Calculated properties

Crystal, System, Theory, Remark, eQV_zz/h at the ⁷⁵As nucleus [MHz]
gallium arsenide (GaAs), "complex of an O substitutional on As and a Se substitutional on As, charge +1, spin 1/2, about Cs symmetry, nucleus: As with 4 Ga at 2.45 to 2.46 Å, 6.22 Å from the atom with the most spin, mean of 2 alike", DD-PBE0 on HSE06 geometries, "this charge is never the stable one; rough, as it's sensitive to the k-mesh", -7.20